RbTl2GeS3 (No. 12) by derived from DFT (r²SCAN) → band gap of the r2SCAN starting point for G0W0 1.88 eV
CuZn2InSe4 (I-42m) by derived from DFT (r²SCAN) → band gap of the r2SCAN starting point for G0W0 0.71 eV
chalcopyrite-type ZnGeP2 by derived from DFT (r²SCAN) → band gap of the r2SCAN starting point for G0W0 1.43 eV
SrP (No. 189) by derived from DFT (r²SCAN) → band gap of the r2SCAN starting point for G0W0 0.77 eV
Y7ScO12 (C2/c) by derived from DFT (r²SCAN) → band gap of the r2SCAN starting point for G0W0 4.53 eV
Bi2(SeO3)2(SeO4) (C2/c) by derived from DFT (r²SCAN) → band gap of the r2SCAN starting point for G0W0 4.19 eV
LiPN2 (I-42d) by derived from DFT (r²SCAN) → band gap of the r2SCAN starting point for G0W0 4.35 eV
Zn2As2O7 (Fd-3m) by derived from DFT (r²SCAN) → band gap of the r2SCAN starting point for G0W0 1.44 eV
FeVSbO6 (No. 102) by DFT (r²SCAN) → band gap of the r2SCAN starting point for G0W0 1.01 eV
ErPSe4 (No. 2) by derived from DFT (r²SCAN) (remark: 4f levels left out) → band gap of the r2SCAN starting point for G0W0 1.60 eV
Ag2GaAlSe4 (No. 82) by derived from DFT (r²SCAN) → band gap of the r2SCAN starting point for G0W0 1.29 eV
AgGa3As2Se2 (No. 115) by derived from DFT (r²SCAN) → band gap of the r2SCAN starting point for G0W0 0.45 eV
YAG (Y3Al5O12) by derived from DFT (r²SCAN) → band gap of the r2SCAN starting point for G0W0 5.10 eV
CsCd4As3 (No. 123) by derived from DFT (r²SCAN) → band gap of the r2SCAN starting point for G0W0 0.60 eV
AgInSiS4 (No. 82) by derived from DFT (r²SCAN) → band gap of the r2SCAN starting point for G0W0 2.25 eV
Ca2P2Se6 (No. 14) by derived from DFT (r²SCAN) → band gap of the r2SCAN starting point for G0W0 2.61 eV